Within r²SCAN+rVV10, TaW3S8 (space group P-6m2, No. 187) (fixed TaW3Se8 cell) is found to have a mean distance to the nearest neighbour of 2.459 Å and a mean distance from the S site to its 3 nearest neighbours of 2.459 Å.
CeAu2Sn2 (space group I4/mmm, No. 139) was studied in HISS (remark: doubtful), where its density of states within about 0.2 eV of the Fermi level equals 0.236 states/eV per atom and its largest spin moment on one atom equals 1.018 μB.
BaSrRh2O6 (space group P3m1) was studied in GGA-PBEsol, where its volume equals 13.7 Å³/atom.
K3Ca2F7 (space group I4/mmm, No. 139) was studied in GGA-PBEsol, where its energy of formation equals -3.32 eV/atom.
Nb4ZnAlC2 (space group P-6m2, No. 187) was studied in optB88-vdW, where its density of states within about 0.2 eV of the Fermi level equals 0.482 states/eV per atom.
Within GGA-PBEsol, Mg2Cu2Si3 (space group C2/m, No. 12) is found to have a density of states within about 0.2 eV of the Fermi level of 0.282 states/eV per atom.
Within LDA, LiZrIrSn (space group P-43m, No. 215) (remark: doubtful: it includes the strain energy of another functional's geometry) is found to have an energy of formation of -0.53 eV/atom.
Y2PbSi (space group Amm2, No. 38) (fixed Y2SiGe cell) was studied in r²SCAN+SOC, where its computed band gap equals 0.00 eV.
TaCr8 (space group I4/mmm, No. 139) was studied in BLYP, where its density of states within about 0.2 eV of the Fermi level equals 0.623 states/eV per atom.
Within r²SCAN+D3(BJ), ordered AlGeTe0.75S0.25 (space group Pm, No. 6) is found to have a density of 4.219 g/cm³, a mean distance to the nearest neighbour of 2.472 Å, a lattice constant a of 6.873 Å, a lattice constant b of 3.982 Å, a lattice constant c of 11.91 Å and a β of the conventional cell of 100.9 °.
Hf5Mn4Cu (space group P4/mmm) was studied in PBEsol+DMFT, where its largest lasting moment of a d shell in the paramagnet equals 0.814 μB, its largest instantaneous moment of a d shell equals 2.050 μB and its mass enhancement of the quasiparticles equals 1.483.
Within r²SCAN, MnFe4Ni3 (space group C2, No. 5) is found to have an energy of formation of 0.00 eV/atom.
TiSn3SSe7 (space group Pm, No. 6) (-1.6% isotropic strain within the (001) plane) was studied in rev-vdW-DF2, where its density of states within about 0.4 eV of the Fermi level equals 0.333 states/eV per atom, its energy relative to the unstrained cell equals 3.493 meV/atom and its mean in-plane stress, positive in tension equals -1.439 GPa.
Within GGA-PBEsol, Ti8N (space group P4_2/mnm, No. 136) (remark: without LO-TO splitting) is found to have a top optical phonon of 618 cm-1.
Within HSE, Sr2LiAl7 (space group P-4m2, No. 115) (remark: doubtful) is found to have a density of states within about 0.2 eV of the Fermi level of 0.240 states/eV per atom.
Within rev-vdW-DF2, Ti2Cu2WRu3 (space group P4mm, No. 99) (fixed Ta2Ti2WRu3 cell) is found to have a density of states within about 0.2 eV of the Fermi level of 0.708 states/eV per atom.